With DFT-r2SCAN, we obtain for K9Pb (P63/m) a formation energy of 0.00 eV/atom.
Calculations on BiMnTaO$_6$ (P312) with r2SCAN+U yield a formation energy of -2.28 eV/atom.
Calculations on Sr2MnMoO5 (Ima2) with r2SCAN+U yield a formation energy of -2.56 eV/atom.
With DFT-PBE, we obtain for w-boron nitride (P6$_3$mc) a formation energy of -1.16 eV/atom. In experiments on it, the formation enthalpy is -262 kJ/mol (w-BN (wurtzitic), 298 K, derived from measured w-BN to h-BN transformation enthalpy, differential scanning calorimetry).
Calculations on CrTeI (Pmma) with r2SCAN+rVV10 yield a formation energy of -0.47 eV/atom.
With DFT-PBE, we obtain for Rb$_2$LuBr$_4$Cl (P4/mmm) a formation energy of -1.90 eV/atom.
With r2SCAN+U, we obtain for VReBr$_2$Cl$_4$ (C2/m) a formation energy of -1.02 eV/atom.
Calculations on EuSbO$_4$ (P2/c) with DFT-r2SCAN yield a formation energy of -2.29 eV/atom.
Calculations on PtTh$_2$Cl$_2$ (R$\bar{3}$m) with r2SCAN+rVV10 yield a formation energy of -1.73 eV/atom.
Calculations on rutile-type zirconia with DFT-r2SCAN yield a formation energy of -3.68 eV/atom. Measurements on ZrO2 (monoclinic, P21/c) find a formation enthalpy of -263.1 kcal/mol (298 K).
With DFT-PBE, we obtain for Mn$_2$H (P$\bar{3}$m1) a formation energy of -0.04 eV/atom.
With DFT-r2SCAN, we obtain for CaTa2O4 (Pnnm) a formation energy of -2.85 eV/atom.